r2SCAN+D3(BJ)-ATM run on ordered chalcopyrite ZnSnP₂, substitutional Hf impurity at the Zn site (Hf_Zn), substituted fraction x = 1/8 finished: energy of substitution = 1.01 eV
r²SCAN run on (112̄0)-oriented SrRuAlO₆ surface in #149, slab thickness = 10.0 Å (remark: doubtful) finished: E_surf = 0.64 J/m2
GGA-PBEsol run on Cd4ZnS5 in R3m, (11-20) surface, 6.1 Å film finished: E_vac − E_VBM = 5.91 eV
GGA-PBEsol run on Hg2SSe in I-42d finished: V/N = 27.2 Å³/atom
HSEsol run on Mg₄LaCu in #189, neutral Mg-on-La antisite (Mg_La), cell size N_atoms = 54 finished: density of states within about 0.4 eV of the Fermi energy = 0.490 states/eV per atom
HSE06 run on TaRhCu₄ in #216 finished: V/N = 12.7 Å³/atom
WC run on (001)-oriented θ-CuGa₂ surface in #123, slab thickness = 11.5 Å finished: density of states within about 0.2 eV of the Fermi energy = 0.407 states/eV per atom
HSE06 run on (100)-oriented Hf₂N₂Se surface in #71, slab thickness = 12.4 Å finished: calculated VBM–CBM gap = 1.39 eV
HSEsol run on Sc3Zr in P4/mmm, (110) surface, 9.0 Å film finished: density of states within about 0.2 eV of the Fermi energy = 1.240 states/eV per atom
r2SCAN+SOC run on Sc₄ZrAg₃ in #123 finished: density of states within about 0.4 eV of the Fermi energy = 1.000 states/eV per atom
HSE06 run on (001)-oriented LaPtAl surface in #62, slab thickness = 15.6 Å finished: density of states within about 0.2 eV of the Fermi energy = 0.563 states/eV per atom
r2SCAN+D4 run on Ga₃AlSb₄ in #115, neutral F interstitial (Fᵢ), cell size N_atoms = 32 finished: net spin magnetic moment per cell = 1 μ_B, largest atomic spin magnetic moment = 0.322 μ_B
GW (G0W0 from r2SCAN) run on WMoSe2Te2 in Cm, sheet, 3 layers finished: calculated VBM–CBM gap = 1.52 eV
TM run on NbWS₂Te₂ in #8 finished: density of states within about 0.4 eV of the Fermi energy = 0.525 states/eV per atom
GGA-PBEsol run on GeGa2O4 in Ama2, Sn substituting for Ga, 1 in 12 finished: energy of substitution = 2.27 eV
vdW-DF2 run on In₄P₂AsSb in #25, substitutional Ge impurity at the P site (Ge_P) (site 3 of 3), substituted fraction x = 1/8 finished: calculated HOMO-LUMO gap = 0.000 eV
LDA+U run on LiSrCuF₆ in #149 finished: largest atomic spin magnetic moment = 1.111 μ_B
HISS run on CBiO₃ in #166 finished: calculated E_g (direct) = 2.955 eV
r²SCAN run on Ti₂V₅W₅ in #156, neutral W-on-Ti antisite (W_Ti) (14-fold site), cell size N_atoms = 36 finished: average outward relaxation of the first-neighbor shell around the defect = -0.004 Å, largest displacement of a host atom = 0.030 Å
r2SCAN+rVV10 run on CaLaPt₄In₂ in #187, substitutional Fe impurity at the Pt site (Fe_Pt) (next to 3 Ca, 3 In, 1 La and 4 Pt), substituted fraction x = 1/16 finished: density of states within about 0.4 eV of the Fermi energy = 0.461 states/eV per atom, spin polarization near E_F = -11.68 %, largest atomic spin magnetic moment = 3.004 μ_B
MEAM (force field) run on Ti3Co2 in P4/mmm, (110) surface, 6.2 Å film finished: E_surf = 2.72 J/m2
GGA-PBEsol run on Nb2Fe in I4/mmm, neutral Fe-on-Nb antisite, 27-atom cell finished: average outward relaxation of the first-neighbor shell around the defect = -0.038 Å, largest displacement of a host atom = 0.115 Å
v2-sregTM run on (010)-oriented CuMoO₄-III surface in #2, slab thickness = 14.5 Å (remark: not the ground state) finished: magnetic moment per atom = 0.17 μB/atom
r²SCAN run on Ta₂Pd₃ in #139, substitutional W impurity at the Ta site (W_Ta), substituted fraction x = 1/10 finished: density of states within about 0.4 eV of the Fermi energy = 0.649 states/eV per atom